Calculated properties

[ωB97X-D3(BJ)] gas-phase silylation Ir(acac)(CO)2 + Si2H6 → Ir(SiH3)(CO)2 + SiH3OC(CH3)(CHC(CH3)(O)), acac: acetylacetonate: length of the reacting Ir–O bond in the first reactant = 2.04 Å, Mayer bond order (MBO) of the reactive Ir–O bond in the first reactant = 0.94, atomic charge of Ir in the first reactant from Hirshfeld population analysis = 0.09 e, d(Si–Si) of the reacting bond in the second reactant = 2.33 Å, Mayer bond index of the reacting Si–Si bond of the second reactant = 0.95, net atomic charge of the reacting Si in reactant 2 by Hirshfeld partitioning = 0.2 e
[RPBE ΔSCF on r²SCAN+rVV10 geometries] clean C54 TiSi2(001) surface, F atom (bonded to N; one of 3 alike) of intact adsorbed NF3, surface concentration Γ = 0.64 nm⁻² (remark: not checked against measurements; the thin slab distorts; the surface is metastable, as it has a lower form; at best metastable, as a reacted form is lower): F 1s binding energy shift relative to F bonded to N in gas-phase NF3 (work function of the adsorbate-free surface added) = -4.32 eV
[LDA] P42/nmc-phase HfO2 whose cation sites are 3.12% Ca and whose O sites are 1.56% vacant, the vacancies compensating the dopant, polar-phase (001) in-plane lattice, ε_∥ = -3%, this phase in its lowest-energy epitaxial orientation, single quasirandom Hf31CaO63 supercell (remark: not checked against measurements): shortest axis of the pseudocubic unit cell = 4.831 Å, intermediate pseudocubic lattice constant = 5.030 Å, largest of the three pseudocubic cell lengths = 5.145 Å
[LAK on r²SCAN geometries] amorphous mixed oxide of indium, gallium and zinc in the atomic proportions 1:4:1, O atom (bonded to 2 Ga and 1 Zn; 2.80 Å from the defect) at interstitial H (charge -1; as a hydroxyl; nearest metals Ga at 2.4 Å, Zn at 2.5 Å, Zn at 2.5 Å, Ga at 2.8 Å and In at 3.0 Å) (remark: such values missed their lab check; a learned potential made the glass; it may ionize in a larger cell; metals trap two of the electrons, and in HSE06 such forms are almost never as stable as charge +1): C_Q(¹⁷O) = 5.49 MHz
[HSE] tetragonal zirconia, hafnium at the zirconium position: lowest stable charge state = 0.00 e
[LDA on r²SCAN+rVV10 geometries] short-circuited CoSi2(001)/ZrO2(001)/CoSi2(001) capacitor with a ferroelectric Pca2_1 film and Co-terminated electrodes, 8-cation-layer film, CaF2-type CoSi2 electrodes strained to the film's lattice, monodomain, sharp interfaces, polarization referenced to the cubic fluorite phase (remark: the same calculation in HSE06 missed its lab check): Schottky barrier for electrons Φ_Bn (P away from the contact) = 1.23 eV, electron Schottky barrier height with polarization pointing toward the interface = 2.23 eV, Φ_p (P pointing away from the interface) = 2.59 eV, φ_Bp at the interface where P points from the film into the electrode = 1.59 eV
[r²SCAN] amorphous mixed oxide of indium, gallium and zinc in the atomic proportions 1:3:2, O atom (bonded to 1 In and 3 Zn; 3.30 Å from the defect) at an O vacancy (charge +2; the missing O was bonded to 1 In, 1 Ga and 1 Zn; nearest metals Zn at 2.4 Å, In at 2.9 Å, Ga at 3.2 Å, Ga at 3.3 Å and Ga at 3.4 Å) (remark: such values missed their lab check; a learned potential made the glass): C_Q(¹⁷O) = -2.13 MHz, asymmetry η_Q of the quadrupole coupling tensor = 0.79
[r²SCAN-D4/SMD//B3LYP-D4] the aqueous reaction H2O + SiCl(OH)2(OSiH3) → HCl + Si(OH)3(OSiH3), undissociated molecules at 1 mol/L in pure water, no explicit solvent (remark: checked against only a few measurements): reaction Gibbs energy Δ_rG at 25 °C = -11.6 kJ/mol
[HSE06 at r²SCAN's lattice] β-silicon nitride, hydrogen at an interstitial site complexed with phosphorus at the silicon position, charge -2, C1 symmetry, local vibrational mode: the 2nd highest of 2, a bend or wag of H across its bond to N: harm. freq. = 1216 1/cm
[PBEsol on HSE06 geometries] InGaZnO4 (IGZO) (P2/m), iron at the gallium position, Ga and Zn ordered in rows, charge +1, spin 2, about Cs symmetry, nucleus: In with 6 O at 2.13 to 2.33 Å, 3.66 Å from the atom with the most spin, mean of 2 alike (remark: the isotropic part lacks core polarization): A_iso(¹¹⁵In) = 2.46 MHz, anisotropic ¹¹⁵In hyperfine interaction constant b (A∥ = a + 2b) = 1.00 MHz
[RPBE ΔSCF on r²SCAN+rVV10 geometries] bare Al(111) surface, Cl atom (bonded to Al of the surface) of reacted HCl (split into Cl (on Al) and H (on Al)), surface concentration Γ = 0.91 nm⁻² (remark: not checked against measurements; other products may be lower): Cl 2p3/2 binding energy shift relative to Cl bonded to H in gas-phase HCl (work function of the adsorbate-free surface added) = -5.30 eV
[binary-encounter-Bethe (BEB) theory on Hartree-Fock orbitals with an ωB97M-V threshold] gaseous Ir(PF3)4, name: tetrakis(trifluorophosphine)iridium (remark: not checked against measurements; Hartree-Fock's electronic state may differ from DFT's): electron-impact ionization rate constant (Maxwellian EEDF, T_e = 2 eV) = 3.3e-16 m³/s, electron-impact ionization rate constant (Maxwellian EEDF, T_e = 3 eV) = 2.4e-15 m³/s, electron-impact ionization rate constant (Maxwellian EEDF, T_e = 5 eV) = 1.7e-14 m³/s, electron-impact ionization rate constant (Maxwellian EEDF, T_e = 10 eV) = 1.1e-13 m³/s
[transition-state theory on rev-vdW-DF2//r²SCAN+rVV10] pristine Cu(111), bis(ethylcyclopentadienyl)ruthenium adsorbed on a full inhibitor layer of trichloro(propyl)silane (bound by Si(nPr)Cl3 → SiC3H7Cl2* + Cl*; 2.0 per nm²), less one molecule per cell,, 1.48 nm² surface unit cell, gas-phase pressure of 10 Pa (remark: not checked against measurements; with estimated vibrations): log₁₀ of the equilibrium fractional surface coverage of the undissociated molecule at 250 °C, reactions excluded = -4.9
[LDA] perovskite CaTiO3 with 4 Sn for Ti in 8 formula units, one quasi-random cell, stress-free (remark: not checked against measurements): E_form from 0.5 perovskite-type CaTiO3 and 0.5 perovskite-type CaSnO3 = 52.5 meV per formula unit
[r²SCAN + spin-orbit coupling] La4As3 (I-43d), DFT-r2SCAN optimised crystal structure (remark: without dispersion, so weakly bound layers or chains may lie too far apart): ballistic-limit conductance per cross-sectional area, current crossing the (001) plane = 0.328 ×10¹⁵ S/m², ballistic-limit conductance per cross-sectional area, current crossing the (110) plane = 0.319 ×10¹⁵ S/m², ballistic-limit conductance per cross-sectional area, current crossing the (111) plane = 0.321 ×10¹⁵ S/m²
[PBEsol (partly with r²SCAN force constants) + T-matrix and Boltzmann transport] diamond cubic Si (Fd-3m), V on Si's site, charge -1, 2 unpaired electrons, no free-carrier scattering (remark: the same calculation in r2SCAN missed its lab check on dopants that give free carriers; leaves out scattering by the defect's spin or reorientation; from a small supercell, whose images affect the defect strongly): defect concentration giving Δκ_L/κ_L,0 = −10% at 300 K = 4.7e+18 cm⁻³, defect concentration giving Δκ_L/κ_L,0 = −50% at 300 K = 1.1e+20 cm⁻³